| compound | symmetry | case | functional | remark | result |
|---|---|---|---|---|---|
| wurtzite-type AlN(0001) capacitor with Ti-terminated TiN(111) electrodes at zero bias | - | 8 cation planes thick, rock-salt TiN strained to fit the film, abrupt single-domain model, with 2/3 N added for each outermost cation at its top interface, polarized toward the top interface | PBEsol on r2SCAN+rVV10 geometries | the same calculation in HSE06 missed its lab check | electron SBH at the interface on the tail side of the polarization vector 1.81 eV; EC − EF at the interface that the polarisation points towards 2.57 eV; hole injection barrier at the electrode from which the polarization points away 2.43 eV; hole barrier height for polarization directed toward the interface 1.67 eV |
| first intermediate on the Si–N cleavage pathway for H₂F₃⁻ attack on the SiN_x model cluster Si(NHSiH₃)F₂-NHSiH₃ in water | - | 3 further explicit waters, etchant at 1 mol/L, associative path; at this point: adduct | B3LYP-D4/C-PCM | - | Si–N distance to the leaving group 1.744 Å |
| monoclinic HfO₂ | - | Mg–Cu complex (Mg(Hf)–Cuᵢ), charge +2, spin 1/2, about C1 symmetry, nucleus: Cu with 4 O at 1.81 to 1.84 Å, 1 Mg at 2.49 Å and 1 Hf at 2.65 Å, part of the defect, 3.57 Å from the atom with the most spin | PBEsol on HSE06 geometries | not checked against measurements | nuclear quadrupole coupling constant e²qQ/h of ⁶³Cu 54.8 MHz |
| GaAs | - | Pd on the Ga site (Pd(Ga)), charge -1, spin 1, about C3v symmetry, nucleus: As with 4 Ga at 2.44 to 2.45 Å, 6.25 Å from the atom with the most spin, mean of 3 alike | r2SCAN on HSE06 geometries | the ground state is unsure; sensitive to the k-mesh; the isotropic part lacks core polarization; in a test radical the isotropic part was over 25% off the all-electron value | Fermi contact hyperfine constant of ⁷⁵As 10.5 MHz; ⁷⁵As anisotropic hyperfine constant b (A∥ = a + 2b) 2.73 MHz |
| amorphous multicomponent oxide with In, Ga and Zn cations in a mole ratio of 1:3:2 | - | O atom (neighbours Ga at 1.88 Å (which has 4 O), Zn at 1.99 Å (4 O), Zn at 2.08 Å (5 O), Zn at 2.20 Å (4 O); 2.79 Å from the defect) at an O vacancy (charge 0; the missing O was bonded to 2 In and 2 Zn; nearest metals Zn at 1.4 Å, In at 1.8 Å, Zn at 2.3 Å, In at 3.1 Å and Zn at 3.2 Å) | LAK ΔSCF on r2SCAN geometries | not checked against measurements; a learned potential made the glass | ΔBE(O 1s) relative to the O mean in the defect-free film 0.11 eV |
| indium zinc oxide (amorphous, 5 In per 1 Zn) | - | O atom (bonded to 3 In; 2.86 Å from the defect) at two interstitial H from a split H2 (charge 0; as one H on metal and a hydroxyl; the metals nearest to either H are In at 1.8 Å, Zn at 2.3 Å, Zn at 2.4 Å, In at 2.8 Å and In at 2.8 Å) | HSE06 on r2SCAN geometries | such values missed their lab check; a learned potential made the glass | ¹⁷O quadrupole coupling constant (C_Q) 4.74 MHz |
| gaseous WCp2 | - | name: bis(cyclopentadienyl)tungsten | G0W0@ωB97X-D3(BJ)//ωB97X-D3(BJ) | not checked against measurements | ionization energy of occupied level 7, counted from the highest, degenerate levels grouped 9.6 eV; ionization energy of occupied level 8, counted from the highest, degenerate levels grouped 9.9 eV; ionization energy of occupied level 9, counted from the highest, degenerate levels grouped 12.3 eV; ionization energy of occupied level 10, counted from the highest, degenerate levels grouped 13.0 eV; ionization energy of occupied level 11, counted from the highest, degenerate levels grouped 13.7 eV; ionization energy of occupied level 12, counted from the highest, degenerate levels grouped 13.8 eV |
| Si | - | Pd–H complex (Pd(Si)–Hᵢ), in its lowest form at each charge | HSE06 | - | change in charged-state formation energy at EF = VBM, q = +1, hydrostatic ΔV/V = -1.5% 8 meV; change in charged-state formation energy at EF = VBM, q = +1, hydrostatic ΔV/V = +1.5% -10 meV; change in defect formation energy at +2% biaxial strain in the (001) plane, most favorable orientation, charge state +1, Fermi level at the VBM -43 meV; ΔE_form (-1% strain, uniaxial stress ∥ [110], q = +1, EF at VBM, most stable orientation) 28 meV; ΔE_form (+1% strain, uniaxial stress ∥ [110], q = +1, EF at VBM, most stable orientation) -93 meV |
| gaseous CHFClI | - | name: chlorofluoroiodomethane | G0W0@ωB97X-D3(BJ)//ωB97X-D3(BJ) | - | ionization energy of occupied level 1, counted from the highest, degenerate levels grouped 10.3 eV; ionization energy of occupied level 2, counted from the highest, degenerate levels grouped 11.7 eV; ionization energy of occupied level 3, counted from the highest, degenerate levels grouped 12.6 eV; ionization energy of occupied level 4, counted from the highest, degenerate levels grouped 13.6 eV; ionization energy of occupied level 5, counted from the highest, degenerate levels grouped 14.5 eV; ionization energy of occupied level 6, counted from the highest, degenerate levels grouped 17.1 eV |
| Si3Ge (P-4m2) with Bi on 3.12% of the Ge sites (3.8×10²⁰ cm⁻³) | - | ordered alloy, periodic array of neutral dopants, at the undoped r2SCAN lattice, no spin-orbit coupling | LAK on r2SCAN geometries | not checked against measurements | rms electron–defect scattering matrix element of the dopant multiplied by supercell volume Ω, for q = 0.57 Å⁻¹ at 0.21 eV from the conduction band edge 65 eV Å³ |
| hydroxylated α-Al2O3(0001), with 15.3 bridging OH per nm² | - | ordered monolayer of the aminosilane C10H12F5NSi (O-H* + R-SiMe2(NMe2) → O-SiMe2R* + HNMe2, R = pentafluorophenyl), 2.04 molecules per nm², 2 per cell | BEEF-vdW on rev-vdW-DF2 geometries | not checked against measurements | energy of reaction per attached molecule starting from the unfunctionalised substrate and the gas (negative if downhill) -0.24 eV |
| amorphous multicomponent oxide with In, Ga and Zn cations in a mole ratio of 4:1:1 | - | In atom (bonded to 5 O; 3.10 Å from the defect) at an O vacancy with one H 4.0 Å away (charge -1; as H on metal; the missing O was bonded to 4 In; the metals nearest to the vacant site are In at 1.7 Å, In at 1.9 Å, In at 2.0 Å, Zn at 3.7 Å and Ga at 3.8 Å) | HSE06 on r2SCAN geometries | such values missed their lab check, which had only other elements; a learned potential made the glass; metals trap two of the electrons, and in HSE06 such forms are almost never as stable as charge +1 | ¹¹⁵In NQCC (C_Q) 138 MHz |
| AlN | - | Mg–H complex (Mg(Al)–Hᵢ), charge +1, spin 1/2, about Cs symmetry, nucleus: N with 3 Al at 1.91 Å and 1 Mg at 2.23 Å, with the most spin | HSE06 | - | ¹⁴N principal hyperfine coupling constant (smallest in magnitude) -14.2 MHz; intermediate-magnitude principal value of the ¹⁴N hyperfine tensor -14.3 MHz; ¹⁴N HFC tensor principal value of greatest magnitude 75.3 MHz; core-polarization contribution to the ¹⁴N isotropic hyperfine coupling constant -29.7 MHz |
| diamond-cubic Ge | Fd-3m | N on Ge's site next to a vacancy of Ge, at the measured lattice, charge -2, spin 1/2, about Cs symmetry, nucleus: Ge with 4 Ge at 2.46 to 2.53 Å, 2.53 Å from the atom with the most spin, mean of 2 alike | r2SCAN on HSE06 geometries | probably depends on the cell's size; sensitive to the k-mesh | spin-up minus spin-down electron count in the atom's Voronoi cell 0.069 electrons |
| Rh | Fm-3m | cleavage through a sheet of interstitial H in the (111) plane, 5.33 H per nm² or 1 per 3 primitive cells of the plane, neutral cell, cut between atomic planes 2.19 Å apart | r2SCAN | not checked against measurements; r2SCAN probably overstates the clean faces' magnetism | relaxed work of separation W_sep (both surfaces combined) 3.83 J/m2 |
| GaN | - | In on the Ga site (In(Ga)), neutral | r2SCAN + T-matrix | not checked against measurements | ν_res, lowest resonant scattering frequency of phonons, sharp or broad, from phase shifts 3.8 THz |
| gas-phase oxidative addition of GeH₄ to Pt(CH₃)₂(CO)₂ to form PtH(GeH₃)(CH₃)₂(CO)₂ | - | - | ωB97M-V//ωB97X-D3(BJ) | this method missed its lab check on transition metals' reaction enthalpies | molar reaction enthalpy ΔrH at T = 298 K 25.4 kJ mol⁻¹; ΔG_rxn (100 °C, 1 bar) 78.7 kJ mol⁻¹; ΔG_rxn (200 °C, 1 bar) 93.4 kJ mol⁻¹; ΔG_rxn (300 °C, 1 bar) 108.0 kJ mol⁻¹; ΔG_rxn (400 °C, 1 bar) 122.4 kJ mol⁻¹ |
| amorphous multicomponent oxide with In, Ga and Zn cations in a mole ratio of 10:1:1 | - | In atom (bonded to 5 O; 3.13 Å from the defect) at interstitial H (charge -1; as a hydroxyl; nearest metals In at 2.6 Å, In at 2.6 Å, In at 2.7 Å, In at 2.8 Å and In at 3.1 Å) | LAK on r2SCAN geometries | such values missed their lab check, which had only other elements; a learned potential made the glass; it may ionize in a larger cell; metals trap two of the electrons, and in HSE06 such forms are almost never as stable as charge +1 | ¹¹⁵In NQCC (C_Q) -227 MHz |
| reaction Ru(cymene)(tmm)* → Ru(cymene)* + tmm* on Ru(0001) precovered with 7.5 CO per nm² | - | 1.59 nm² cell, cymene: p-cymene, tmm: trimethylenemethane | RPBE//rev-vdW-DF2 | the path may rise further; any barrier to entering the layer is left out; only an estimate, as no saddle converged | ETS relative to the gas-phase reactant 3.29 eV |
| Al₂O₃ layer on the 4H-SiC(0001) surface | - | O atom (bonded to 3 Al at 1.80 to 1.95 Å; 4.8 Å from the defect's centre; 4.0 Å into the amorphous Al2O3 from the interface at the C face (000-1) of 4H-SiC) at an O vacancy (charge -1; spin moment 1 μB; 1.8 Å into the amorphous Al2O3 from the interface at the C face (000-1) of 4H-SiC) in a stack | HSE06 ΔSCF | atoms' shifts narrowly missed their lab check; one small model of the interface; the mean of any spin-split line | ΔBE (O 1s, same atom, with defect minus without) -0.20 eV |
| an α-In2Se3-type monolayer of Ga2S2Se (S-Ga-S-Ga-Se from the bottom) | - | the polar form is the one with its fourfold metal below, uniform polarization reversal at fixed lattice, starting with the fourfold metal below and sixfold above, s is the path length over all atoms | r2SCAN+rVV10 | not checked against measurements | energy relative to the start at s = 0.35 Å 6.7 meV per 5-atom cell; energy relative to the start at s = 0.67 Å 19.7 meV per 5-atom cell; energy relative to the start at s = 0.99 Å 36.5 meV per 5-atom cell; energy relative to the start at s = 1.31 Å 51.6 meV per 5-atom cell; energy relative to the start at s = 1.72 Å 66.3 meV per 5-atom cell; energy relative to the start at s = 2.07 Å 74.9 meV per 5-atom cell |
| interstitial Ni in amorphous Nb₂O₅ | - | charge +1, mean over cells' lowest sites | r2SCAN | a learned potential made the glass; charge or spin leaves the guest in some cells | Ni Bader charge 1.14 e; total magnetization 2 μB |
| TiB2 | P6/mmm | dissolved Ir, rich limits set by the pure elements or spontaneous vacancies, ignoring other compounds | r2SCAN | this method missed its lab check; may not be converged with the cell's size; this route is in doubt | activation energy for Ti-vacancy-mediated diffusion at equilibrium under Ti-rich conditions, referenced to the most stable site 10.59 eV; equilibrium Ea for Ti-vacancy-assisted diffusion from the ground-state site, B-rich 6.51 eV |
| SnZn₂O₄ | P4₁22, no. 91 | C interstitial (Cᵢ) | r2SCAN with HSE06 band edges | a lower state may be missing; an unsure finite-size correction; the host's gap may be too narrow | trap level Et − Ev (4+/2+) 1.96 eV; trap depth Ec − Et (4+/2+) 1.31 eV |